At the HSE06 on r2SCAN geometries level, an In atom (bonded to 6 O; 3.72 Å from the defect) at an O vacancy holding one H (charge +1; as H on metal; the missing O was bonded to 1 In, 1 Ga and 1 Zn; nearest metals Ga at 2.0 Å, Zn at 2.0 Å, In at 2.5 Å, Zn at 3.2 Å and In at 3.4 Å) in InGaZnO4 in the amorphous state (remark: such values missed their lab check, which had only other elements; a learned potential made the glass) shows a ¹¹⁵In C_Q of 164 MHz.